DFT results

Compound  System  Theory  Remark  Result
amorphous 1:2:1 indium-gallium-zinc oxide  O atom (neighbours Ga at 1.91 Å (which has 5 O), Zn at 2.00 Å (4 O), In at 2.08 Å (5 O), Zn at 2.27 Å (5 O)), defect-free, melt-quenched sample 3, broadened by 1 eV, energy scale aligned to the experimental peak of ZnO  LAK with a full core hole on r2SCAN geometries  not checked against measurements; a learned potential made the glass  peak cross-section of the O K-edge absorption (the only peak) 1.22 Mb
amorphous 3:1:2 indium-gallium-zinc oxide  O atom (of a hydroxyl; neighbours In at 2.32 Å (which has 6 O), In at 2.34 Å (6 O), In at 2.36 Å (6 O); H at 0.972 Å; 0.97 Å from the defect) at interstitial H (charge +1; as a hydroxyl; nearest metals In at 2.6 Å, In at 2.6 Å, In at 2.7 Å, In at 3.1 Å and In at 3.3 Å), smeared by 1 eV, energy axis anchored to the peak position measured for ZnO  r2SCAN with a full core hole  not checked against measurements; a learned potential made the glass  peak cross-section of the O K-edge absorption (1st of 3 peaks) 1.62 Mb; peak cross-section of the O K-edge absorption (2nd of 3 peaks) 0.77 Mb; peak cross-section of the O K-edge absorption (3rd of 3 peaks) 0.73 Mb
amorphous InGaZnO4 cooled from the melt at 270 K/ps  O atom (neighbours Ga at 1.79 Å (which has 4 O), Ga at 1.88 Å (5 O), Zn at 2.01 Å (5 O)), defect-free, quenched sample 4, rearranged to a lower-energy structure, broadened by 1 eV, energy axis aligned to the experimental ZnO peak  r2SCAN with a full core hole  not checked against measurements; a learned potential made the glass  peak cross-section of the O K-edge absorption (1st of 2 peaks) 1.28 Mb; peak cross-section of the O K-edge absorption (2nd of 2 peaks) 0.63 Mb
amorphous In-Ga oxide (In:Ga = 3:1)  O atom (neighbours Ga at 1.89 Å (which has 5 O), In at 2.16 Å (5 O), In at 2.22 Å (6 O), In at 2.25 Å (5 O); 3.89 Å from the defect) at an O vacancy (charge +2; the missing O was bonded to 1 In and 2 Ga; nearest metals Ga at 2.1 Å, In at 2.3 Å, Ga at 2.8 Å, In at 3.4 Å and Ga at 3.4 Å), 1 eV broadening, energy scale calibrated to ZnO's measured peak  r2SCAN with half a core hole  not checked against measurements; a learned potential made the glass; includes a lasting rearrangement of the glass  peak cross-section of the O K-edge absorption (1st of 4 peaks) 0.98 Mb; peak cross-section of the O K-edge absorption (2nd of 4 peaks) 0.98 Mb; peak cross-section of the O K-edge absorption (3rd of 4 peaks) 0.97 Mb; peak cross-section of the O K-edge absorption (4th of 4 peaks) 0.84 Mb
amorphous 1:3:6 indium-gallium-zinc oxide  O atom (neighbours Zn at 1.82 Å (which has 4 O), Zn at 1.89 Å (4 O), Zn at 1.91 Å (4 O); 2.63 Å from the defect) at an O vacancy (charge +2; the missing O was bonded to 1 Ga and 2 Zn; nearest metals Zn at 1.9 Å, Ga at 2.4 Å, Zn at 2.5 Å, Ga at 2.8 Å and Zn at 3.6 Å), smeared by 1 eV, energy axis anchored to the peak position measured for ZnO  LAK with a full core hole on r2SCAN geometries  not checked against measurements; a learned potential made the glass  peak cross-section of the O K-edge absorption (1st of 5 peaks) 0.72 Mb; peak cross-section of the O K-edge absorption (2nd of 5 peaks) 0.76 Mb; peak cross-section of the O K-edge absorption (3rd of 5 peaks) 0.62 Mb; peak cross-section of the O K-edge absorption (4th of 5 peaks) 0.50 Mb; peak cross-section of the O K-edge absorption (5th of 5 peaks) 0.70 Mb
amorphous 4:2:3 indium-gallium-zinc oxide  O atom (of a hydroxyl; neighbours Zn at 2.02 Å (which has 4 O), In at 2.21 Å (6 O), Zn at 2.26 Å (5 O); H at 0.970 Å; 0.97 Å from the defect) at interstitial H (charge +1; as a hydroxyl; nearest metals Zn at 2.5 Å, Zn at 2.7 Å, Zn at 2.8 Å, In at 2.9 Å and Ga at 3.6 Å), smeared by 1 eV, energy axis anchored to the peak position measured for ZnO  LAK with a full core hole on r2SCAN geometries  not checked against measurements; a learned potential made the glass  peak cross-section of the O K-edge absorption (1st of 3 peaks) 1.31 Mb; peak cross-section of the O K-edge absorption (2nd of 3 peaks) 0.52 Mb; peak cross-section of the O K-edge absorption (3rd of 3 peaks) 0.49 Mb
a-InZnO (In:Zn = 1:1)  O atom (neighbours In at 2.02 Å (which has 5 O), In at 2.06 Å (6 O), In at 2.16 Å (5 O)), defect-free, melt-quenched sample 1, broadened by 1 eV, energy scale aligned to the experimental peak of ZnO  r2SCAN with a full core hole  not checked against measurements; a learned potential made the glass  peak cross-section of the O K-edge absorption (1st of 3 peaks) 1.01 Mb; peak cross-section of the O K-edge absorption (2nd of 3 peaks) 0.75 Mb; peak cross-section of the O K-edge absorption (3rd of 3 peaks) 0.33 Mb
amorphous In-Ga-Zn oxide (In:Ga:Zn = 3:1:1)  O atom (neighbours Ga at 1.88 Å (which has 4 O), Zn at 2.04 Å (3 O), In at 2.12 Å (5 O), Zn at 2.15 Å (5 O); 2.56 Å from the defect) at an O vacancy (charge 0; the missing O was bonded to 2 In and 2 Zn; nearest metals In at 1.8 Å, Zn at 2.0 Å, Zn at 2.1 Å, In at 2.4 Å and Zn at 3.2 Å), 1 eV broadening, energy scale calibrated to ZnO's measured peak  LAK with a full core hole on r2SCAN geometries  not checked against measurements; a learned potential made the glass  peak cross-section of the O K-edge absorption (1st of 2 peaks) 1.20 Mb; peak cross-section of the O K-edge absorption (2nd of 2 peaks) 0.87 Mb
a-InGaO (In:Ga = 1:1)  O atom (neighbours Ga at 1.87 Å (which has 4 O), Ga at 1.91 Å (6 O), In at 2.06 Å (6 O)), defect-free, melt-quenched sample 3, broadened by 1 eV, energy scale aligned to the experimental peak of ZnO  LAK with a full core hole on r2SCAN geometries  not checked against measurements; a learned potential made the glass  peak cross-section of the O K-edge absorption (1st of 3 peaks) 1.00 Mb; peak cross-section of the O K-edge absorption (2nd of 3 peaks) 0.74 Mb; peak cross-section of the O K-edge absorption (3rd of 3 peaks) 0.70 Mb
a-Ga2O3  O atom (neighbours Ga at 1.76 Å (which has 4 O), Ga at 1.84 Å (4 O), Ga at 2.31 Å (5 O); 2.77 Å from the defect) at an O vacancy (charge +2; the missing O was bonded to 3 Ga; nearest metals Ga at 2.1 Å, Ga at 2.4 Å, Ga at 3.0 Å, Ga at 3.2 Å and Ga at 3.5 Å), smeared by 1 eV, energy axis anchored to the peak position measured for ZnO  LAK with a full core hole on r2SCAN geometries  not checked against measurements; a learned potential made the glass; the structure isn't a minimum in HSE06; includes a lasting rearrangement of the glass  peak cross-section of the O K-edge absorption (1st of 3 peaks) 1.04 Mb; peak cross-section of the O K-edge absorption (2nd of 3 peaks) 0.58 Mb; peak cross-section of the O K-edge absorption (3rd of 3 peaks) 0.61 Mb
a-InZnO (In:Zn = 1:3)  O atom (of a hydroxyl; neighbours Zn at 2.05 Å (which has 4 O), Zn at 2.09 Å (4 O), Zn at 2.13 Å (5 O); H at 0.968 Å; 0.97 Å from the defect) at interstitial H (charge +1; as a hydroxyl; nearest metals Zn at 2.3 Å, Zn at 2.4 Å, Zn at 2.5 Å, Zn at 2.6 Å and Zn at 2.7 Å), smeared by 1 eV, energy axis anchored to the peak position measured for ZnO  r2SCAN with half a core hole  not checked against measurements; a learned potential made the glass  peak cross-section of the O K-edge absorption (1st of 2 peaks) 0.99 Mb; peak cross-section of the O K-edge absorption (2nd of 2 peaks) 1.16 Mb
amorphous 5:1:3 indium-gallium-zinc oxide  O atom (neighbours Zn at 2.01 Å (which has 4 O), In at 2.11 Å (5 O), In at 2.17 Å (7 O), In at 2.30 Å (6 O); 2.51 Å from the defect) at an O vacancy (charge +2; the missing O was bonded to 2 In and 1 Zn; nearest metals Zn at 2.0 Å, In at 2.4 Å, In at 2.5 Å, In at 3.4 Å and In at 3.5 Å), smeared by 1 eV, energy axis anchored to the peak position measured for ZnO  r2SCAN with a full core hole  not checked against measurements; a learned potential made the glass  peak cross-section of the O K-edge absorption (1st of 3 peaks) 1.24 Mb; peak cross-section of the O K-edge absorption (2nd of 3 peaks) 0.70 Mb; peak cross-section of the O K-edge absorption (3rd of 3 peaks) 0.35 Mb